Simulation summary

r²SCAN+rVV10 predicts that Dy$_{2}$CBrCl (P3m1) (remark: 4f levels left out) has a calculated band gap of 1.05 eV.
r²SCAN+rVV10 gives Na2Mn2VTe6 (C2/m) an average Bader volume of Na of 10.2 Å³, an average Bader volume of Mn of 12.6 Å³, an average Bader volume of V of 12.2 Å³ and an average Bader volume of Te of 41.2 Å³.
r²SCAN+U+rVV10 gives NiSnF$_{6}$·6H$_{2}$O (R$\bar{3}$) a ρ of 2.53 g/cm³.
DFT (r2SCAN) predicts that YMgNi$_{4}$ (F$\bar{4}$3m) has a principal EFG component V$_{zz}$ at the Y site of 0.00 ×10²¹ V/m², a principal EFG component V$_{zz}$ at the Mg site of 0.00 ×10²¹ V/m², a principal EFG component V$_{zz}$ at the Ni site of -1.93 ×10²¹ V/m², an asymmetry parameter η of the Ni EFG tensor of 0.00, a magnitude of e²qQ/h at the Ni site of 7.55 MHz and a highest NQR transition frequency for Ni of 3.78 MHz.